DFT results

PBE+D3(BJ) predicts that Vac_Se^{0} (site 5 of 5) in Pt3TeSe5 (Cm) (27-atom host supercell, chemical potentials taken from the elemental phases) has a formation energy of 2.4 eV.
MACE-MPA-0 (machine-learned potential) predicts that Y3Ag2 (P4/mbm) has a lowest optical phonon at the zone centre (negative if imaginary) of 31.41 cm⁻¹.
PET-MAD-S 1.6+D3(BJ) (machine-learned potential) predicts that a two-dimensional crystal of rhombohedral Sb2Se3 (1-layer) has a formation energy of -0.2 eV/atom.
DFT (r2SCAN) gives Hf4C3N (Pm-3m) a density of states within about 0.4 eV of the Fermi level of 0.160 states/eV per atom, a shear modulus (Hill average) of 205.6 GPa, a Young's modulus (Hill average) of 486.9 GPa, an energy of mixing from HfN and HfC in the Fm-3m structure of -65.92 meV/atom, a Poisson's ratio (Hill average) of 0.184 and a longitudinal speed of sound in a polycrystal of 6.406 km/s.
DFT (PBEsol) gives TaMoC2 (P-6m2) a formation energy of -0.2 eV/atom.
DFT (PBEsol) predicts that HfTi2N3(110) surface (I4/mmm) (film 8.7 angstroms in thickness) has a density of states within about 0.2 eV of the Fermi level of 0.463 states/eV per atom.
WC predicts that β-Si3N4(0001) surface (film 7.3 angstroms in thickness) has an ionization energy of 5.8 eV.
DFT (PBEsol) predicts that CoNi2 (P-3m1) (remark: without LO-TO splitting) has a highest zone-center phonon frequency of 282 cm-1.
DFT (PBEsol) gives MgZnO2 (P3m1) a lattice constant a of 3.265 Å and a lattice constant c of 5.123 Å.
DFT (PBEsol) predicts that 2H delafossite AgCoO2(11-20) surface (film 7.1 angstroms in thickness) has a surface energy of 1.6 J/m2.
DFT (r2SCAN) gives Vac_Sn^{0} in SnGeO4 (P2/c) (24-atom host supercell, chemical potentials taken from the elemental phases) a formation energy of 11.7 eV.
PET-OMat-S (machine-learned potential) predicts that MnP-type CrP(100) surface (Pnma) (film 7.9 angstroms in thickness) has a surface energy of 2.5 J/m2.
DFT (r2SCAN) gives Zr2TaNb2N5 (Imm2) a calculated band gap of 0.0 eV.
DFT (PBE) predicts that MgZn3O4 (Cm) has a lattice constant a of 21.80 Å, a lattice constant b of 3.291 Å and a lattice constant c of 5.676 Å.
DFT (PBEsol) predicts that TaNbC2 (P-6m2) has a density of states within about 0.4 eV of the Fermi level of 0.387 states/eV per atom.
r2SCAN+rVV10 predicts that B4 MgS has a calculated band gap of 4.1 eV.